Within LDA, the (001) surface of rock-salt HfN (Fm-3m) (6.8 Å film) is found to have a surface energy σ of 1.9 J/m².
AlCu2Au(1 1 0) surface (Pmmm, #47) (6.6 Å thick) was studied in revPBE (remark: doubtful: it includes the strain energy of another functional's geometry), where its surface energy σ equals 0.7 J/m².
rutile GeO2(0 0 1) surface (8.7 Å thick) was studied in PBE, where its surface energy σ equals 1.9 J/m².
Within PBE+D3(BJ), orthorhombic Sr2Ge(1 1 0) surface (4.4 Å thick) (remark: doubtful: it includes the strain energy of another functional's geometry) is found to have a surface energy σ of 0.8 J/m².
Within r2SCAN, Co2GeSi(0 0 1) surface (P21, #4) (4.5 Å thick) is found to have a surface energy σ of 2.0 J/m².
Within PET-OMAD-S (machine-learned potential), Al(1 1 1) surface (16.3 Å thick) is found to have a surface energy σ of 0.9 J/m². Measurements on Al (fcc, Fm-3m) find a mean surface energy of 1.085 J/m² (polycrystal).
Within PET-MAD-S 1.6 (machine-learned potential), SnPbSSe(11-20) surface (R3m, #160) (4.3 Å thick) is found to have a surface energy σ of 0.2 J/m².
Ga2Y(11-20) surface (P6/mmm, #191) (8.5 Å thick) was studied in PBEsol (remark: doubtful: it includes the strain energy of another functional's geometry), where its surface energy σ equals 1.5 J/m².
Within LDA, the (11-20) surface of In2PSb (P3m1) (6.5 Å film) is found to have a surface energy σ of 0.5 J/m².
NbP(1 0 0) surface (I41md, #109) (6.7 Å thick) was studied in rev-vdW-DF2 (remark: doubtful: it includes the strain energy of another functional's geometry), where its surface energy σ equals 2.9 J/m².
Within PBE, ZrO2(1 0 0) surface (Pca21, #29) (7.9 Å thick) (remark: doubtful: it includes the strain energy of another functional's geometry) is found to have a surface energy σ of 1.2 J/m². As measured, ZrO2 (phase not stated) has a mean surface energy of 0.6 J/m².
NiSi(0 1 0) surface (Pmmn, #59) (9.8 Å thick) was studied in PBEsol, where its surface energy σ equals 1.9 J/m².